Calculated properties

When the initial uptake of MoCl5 after the inhibitor 1-hexyne (100 Pa; a full layer wherever it stays) on bare Mo(110) versus amorphous SiO2 with 4.1 OH per nm² (precursor at 10 Pa) is calculated with transition-state theory on rev-vdW-DF2//r²SCAN+rVV10 (no better than guessing on published processes) (remark: this method missed its lab check on sticking probabilities; first steps on ideal surfaces, not a film's selectivity; one patch of a glass that a learned potential made; the slab has a lower form; this approach missed its lab check on selectivity; uptake on Mo(110) may be too low; uptake on SiO2 may be too low), the decadic logarithm of the uptake rate ratio r(Mo(110))/r(SiO2) at 250 °C is -31.5, the decadic logarithm of the uptake rate ratio r(Mo(110))/r(SiO2) at 400 °C is -24.6 and the decadic logarithm of the uptake rate ratio r(Mo(110))/r(SiO2) at 550 °C is -20.2.